| Compound | Symmetry | Case | Method | Result |
|---|---|---|---|---|
| CoLa3Sn | Pm-3m | (111)-plane biaxial strain: +1.6%, cell clamped out of plane | OFR2 | mean density of states in a window of roughly ±0.2 eV centred on E_F 0.734 states/eV per atom; energy relative to the unstrained structure 5.108 meV/atom; avg. in-plane stress (+ = tension) 1.970 GPa |
| CoRhZr2 | P4/mmm | - | LAK | mean density of states in a window of roughly ±0.2 eV centred on E_F 0.667 states/eV per atom; average Fermi velocity 4.165 10⁵ m/s; spin polarisation of the electronic states near the Fermi level 29.24 %; largest atomic spin magnetic moment 1.775 μ_B |
| C2Y3 | P-3m1 | - | r²SCAN | mean density of states in a window of roughly ±0.2 eV centred on E_F 0.325 states/eV per atom; orientationally averaged unscreened plasma frequency 2.025 eV; bare in-plane plasma frequency ω_p,ab 2.423 eV; Drude plasma energy ħω_p along the c axis 0.748 eV; (ρλ)_avg over directions 39.68 10⁻¹⁶ Ω m²; (ρλ)_ab 27.76 10⁻¹⁶ Ω m² |
| Al3Zr2 | P4/m | - | optB88-vdW | mean density of states in a window of roughly ±0.2 eV centred on E_F 0.524 states/eV per atom |
| Sc2FeAuC | P4/mmm | at 4 GPa | r²SCAN | mean density of states in a window of roughly ±0.2 eV centred on E_F 0.593 states/eV per atom |
| Pd3Se5Te | P3m1 | constrained to the Pt3TeSe5 lattice | DFT-LDA | mean density of states in a window of roughly ±0.2 eV centred on E_F 0.480 states/eV per atom |
| Heusler Co2SiTi | - | - | r²SCAN | mean density of states in a window of roughly ±0.2 eV centred on E_F 0.215 states/eV per atom; average Fermi velocity 4.241 10⁵ m/s; spin polarisation of the electronic states near the Fermi level 100 %; largest atomic spin magnetic moment 1.163 μ_B |
| Ru3Ti2Y | P4/mmm | - | mBEEF | mean density of states in a window of roughly ±0.2 eV centred on E_F 0.317 states/eV per atom |
| Al2La2Y | Cmmm | - | HSE | mean density of states in a window of roughly ±0.2 eV centred on E_F 0.938 states/eV per atom |
| SnCdSeTe | P4mm | - | HSE | mean density of states in a window of roughly ±0.2 eV centred on E_F 0.119 states/eV per atom |
| SnWMoSe6 | Cm | on the lattice of SnWMoS6 | r²SCAN+rVV10 | mean density of states in a window of roughly ±0.2 eV centred on E_F 0.191 states/eV per atom |
| Ag4Pd4Pt | I4/mmm | - | HISS | mean density of states in a window of roughly ±0.2 eV centred on E_F 0.323 states/eV per atom |